compound & space group & functional & result \\
\hline
PbSnZnS3 & I4mm & DFT (PBEsol) & wavenumber of the lowest-lying optical phonon at the Brillouin zone centre (negative if imaginary) -136.6 1/cm \\
Hg3 Mn2 Se2 Te3 & C2/m & DFT-LDA & magnetic moment 0.59 μB/atom \\